Calculated properties

Ti3Al in P63/mmc (-1.2% biaxial strain in the (10-10) plane) was studied in DFT-PBEsol, where its total energy per atom referenced to zero strain equals 3.220 meV per atom and its average in-plane stress (tensile positive) equals -2.768 GPa.
Within r²SCAN+rVV10, Hf<sub>2</sub>TaPtS<sub>8</sub> in P3m1 is found to have a density of states N(E) averaged over approximately E<sub>F</sub> ± 0.4 eV of 0.207 states/eV per atom, a modulus of rigidity (Hill average) of 29.56 GPa, an isotropic Young's modulus in the Voigt–Reuss–Hill (VRH) scheme of 72.23 GPa, an elastic tensor component C<sub>11</sub> of 164.3 GPa, an elastic tensor component C<sub>12</sub> of 38.77 GPa and an elastic tensor component C<sub>13</sub> of 12.48 GPa.
In<sub>7</sub>Zn<sub>5</sub> in Pmm2 (same cell size and shape as In<sub>7</sub>Sn<sub>5</sub>) was studied in DFT-HSE06 (remark: doubtful), where its density of states N(E) averaged over approximately E<sub>F</sub> ± 0.4 eV equals 0.398 states/eV per atom.
C<sub>22</sub>H<sub>12</sub>N<sub>2</sub>O<sub>2</sub>S in P-1 (under an applied pressure of 2 GPa) was studied in DSH, where its calculated E<sub>gap</sub> equals 2.13 eV.
Within r²SCAN+SOC, Mo<sub>6</sub>IrRh in Pm-3 is found to have a density of states N(E) averaged over approximately E<sub>F</sub> ± 0.2 eV of 1.164 states/eV per atom.
Nb<sub>2</sub>TiTa<sub>2</sub>C<sub>5</sub> in R3m (under an applied pressure of 4 GPa) was studied in PET-MAD-S 1.6 (machine-learned potential), where its average volume per atom equals 10.8 Å³ per atom.
Within mBEEF, Ag<sub>3</sub>SiTe<sub>4</sub> in Pmn2<sub>1</sub> (remark: doubtful: it includes the strain energy of another functional's geometry) is found to have an E<sub>form</sub> of -0.14 eV atom⁻¹.
Within PET-OMat-S (machine-learned potential), CoAu<sub>2</sub>Sn<sub>2</sub> in P3m1 (remark: doubtful: it relaxed to a cell whose proportions differ from the given one's by over 8%) is found to have an E<sub>form</sub> of -0.01 eV atom⁻¹.
Within DFT-PBEsol, BaPd3Ni2 in P6/mmm is found to have an average volume per atom of 17.1 Å³ per atom.
AgGaS<sub>2</sub> in P3m1 (uniaxial [11-20] strain of -3%) was studied in DFT-HSE06, where its average transverse strain equals 3.528 %.
Within DFT-r2SCAN, Ca<sub>2</sub>ZrTaO<sub>6</sub> in Fm-3m is found to have a density of states N(E) averaged over approximately E<sub>F</sub> ± 0.2 eV of 0.202 states/eV per atom.
In4AlP3Sb2 in Imm2 (at 8 GPa) was studied in DFT-r2SCAN, where its calculated E<sub>gap</sub> equals 0.77 eV.